## single Ti adatom on a suspended As monolayer with the buckled hexagonal structure
rev-vdW-DF2 results
most stable charge with Fermi level in mid gap: 0.00 e

## H<sub>2</sub>O on clean α-Al<sub>2</sub>O<sub>3</sub>(0001), adsorbed as the whole molecule, 0.73 per square nanometre
r2SCAN+rVV10 results
adsorption energy (negative if bound): -1.43 eV

## non-crystalline InGaZnO<sub>4</sub> formed by cooling at 3 kelvin per picosecond, Ga atom (with a share of the trapped electrons; neighbours O at 1.88, 1.88 and 1.97 Å; nearest metal Zn at 2.51 Å; 1.41 Å from the defect) at an O vacancy (charge 0; the missing O was bonded to 2 Ga and 1 Zn; nearest metals Ga at 1.4 Å, Zn at 1.4 Å, Ga at 2.1 Å, Zn at 3.5 Å and Zn at 3.6 Å)
r2SCAN ΔSCF results
remark: not checked against measurements; a learned potential made the glass
core-level Ga 2p binding-energy shift (relative to its element's mean in the defect-free film): -0.91 eV

## a-TiO<sub>2</sub> with a surface OH coverage of 4.1 per nm², MoO2Cl2 adsorbed on a full inhibitor layer of 3-hexyne (bound by hexyne + H* → C6H11*; 2.7 per nm²), less one molecule per cell,, lateral cell area: 1.46 nm²
transition-state theory on rev-vdW-DF2//r2SCAN+rVV10 results
remark: not checked against measurements; one patch of a glass that a learned potential made; with estimated vibrations
Arrhenius activation energy of molecular desorption (400 °C): 0.72 eV
log10 of the rate constant of molecular desorption in s⁻¹ (250 °C): 10.6
log10 of the rate constant of molecular desorption in s⁻¹ (400 °C): 12.1
log10 of the rate constant of molecular desorption in s⁻¹ (550 °C): 13.1

## amorphous In-Ga mixed oxide with a molar In-to-Ga ratio of 3:1, O atom (bonded to 2 In and 1 Ga at 1.82 to 2.13 Å), defect-free, melt-quenched sample 3
r2SCAN meta-GGA results
remark: such values missed their lab check; a learned potential made the glass
quadrupole coupling C_Q of ¹⁷O: -3.21 MHz
field-gradient asymmetry η: 0.88

## rutile TiO2 with 1 Al for Ti and 1 interstitial H in 8 formula units, lowest arrangement found, (001) film at 0% biaxial strain, space group P1, the ideal rutile cell's axes a ≤ b, single domain at 0 K and fixed strain
r2SCAN+rVV10 with PBEsol's Born charges and ε∞ results
remark: this method missed its lab check; undoped rutile TiO2 comes out much too soft
mean static permittivity: 97.1
static permittivity normal to the film: 125
static permittivity along a: 77.1
static permittivity along b: 88.7
static permittivity along c: 125

## one NO molecule on free-standing monolayer h-BN with a four-atom hole (one N and its three neighbours) whose 6 rim atoms are replaced by O, at the transition state for passing through
RPBE-D3(0) on r2SCAN+rVV10 geometries results
net spin moment: 1 μB

## gas-phase reaction e + InHCl → InCl + H⁺ + 2e
r2SCAN-D4//ωB97X-D3(BJ) results
remark: not checked against measurements
thermochemical threshold energy at 0 K: 14.53 eV

## TiN(111) covered by 2/3 ML O + 1/3 ML OH, both on the N sites that continue the bulk lattice, O atom (in C4H8O; bonded to C, and to 3 Ti of the surface) of reacted butanal (turned into C4H9O2 (with OH from the slab, on Ti)), adsorbed at a surface density of 1.08 × 10¹⁴ per cm²
r2SCAN on r2SCAN+rVV10 geometries results
remark: an idealized termination; other products may be lower
Bader charge of O (ground state): -1.22 e
Bader charge of O (with the core hole, counting its charge): -0.77 e
adsorbate's gain of Bader electrons with the core hole (which overstates the charge transfer): 0.45

## an O vacancy with added F near the interface of amorphous SiO2 on amorphous InGaZnO4 (model 2), 1.7 Å into the amorphous SiO2 from interface 1
HSE06 hybrid DFT results
remark: one site in one model; includes a wider rearrangement of the stack; a nearby site is lower; a lower state of another sort isn't counted; not checked against measurements
binding energy (positive if bound) relative to a free F atom (Fermi level at the VBM of amorphous InGaZnO4): 3.95 eV
binding energy (positive if bound) relative to a free F atom (Fermi level at mid-gap of amorphous InGaZnO4): 5.26 eV

## aqueous reaction in which a water molecule cleaves the B-O bond of B(OH)F-OSi(OH)<sub>3</sub> (model cluster for borosilicate glass), associative route in pure H₂O, 3 explicit waters in addition to the reactants
DLPNO-CCSD(T)/CBS//B3LYP-D4 plus ωB97M-V/SMD solvation results
remark: this method missed its lab check; in ωB97M-V/SMD it lies below a neighboring minimum, so is no barrier from that side
Gibbs energy of the second transition state relative to the separated reactants (H transfer, 25 °C): 16.8 kJ/mol
Gibbs energy of the third transition state relative to the separated reactants (H transfer, 25 °C): 31.0 kJ/mol

## two-atom system of uncharged Ag and W in free space, lowest electronic state found, unrestricted calculation
scalar-relativistic r2SCAN results
net number of unpaired spins (1.1 Å apart): 3
net number of unpaired spins (1.2 Å apart): 3
net number of unpaired spins (1.3 Å apart): 3
net number of unpaired spins (1.4 Å apart): 5
net number of unpaired spins (1.5 Å apart): 5
net number of unpaired spins (1.6 Å apart): 5

## surface reaction Ta(NH<sub>2</sub>)Br<sub>5</sub>(a) → Ta(NH)Br<sub>5</sub>(a) + H(a) on the N termination of ε-TaN(10-11)
RPBE//rev-vdW-DF2 results
remark: this method puts whole depositions too far uphill
reaction energy (each species adsorbed separately): -1.02 eV

## SiH<sub>2</sub>OH(ads) → SiH<sub>2</sub>(ads) + OH(ads) on Ru(10-11)
optB88-vdW//rev-vdW-DF2 results
remark: not checked against measurements
reaction energy (each species adsorbed separately): 0.40 eV

## the gas-phase reaction Ga(NEt2)3 + HF → GaF(NEt2)2 + HNEt2
ωB97M(2)//PBE0-D3(BJ) results
remark: not checked against measurements; the reactants first form a complex; the barrier from the reactants' complex may be much higher
activation enthalpy at 298 K (one step, from separated reactants): -45.7 kJ/mol

## rutile cell of 16 TiO<sub>2</sub> formula units with 2 Ti replaced with Al and 1 O atom removed, pseudomorphic (110) film on RuO<sub>2</sub>, lowest-energy arrangement identified, monoclinic Cm, parent rutile axes, a ≤ b
DFT-LDA results
remark: the same calculation in r2SCAN+rVV10 missed its lab check; the rutile cell can't hold a distortion that may lower it; for one orientation of the dopants; the cell is polar, so this may be a frozen ferroelectric's response; r2SCAN+rVV10 missed a lab check of how strain shifts anatase's soft mode; undoped rutile TiO2 comes out much too soft
soft-mode frequency along a: 98 cm-1
soft-mode frequency along b: 98 cm-1
soft-mode frequency along c: 102 cm-1
soft-mode share of the ionic permittivity along a: 0.10
soft-mode share of the ionic permittivity along b: 0.10
soft-mode share of the ionic permittivity along c: 0.13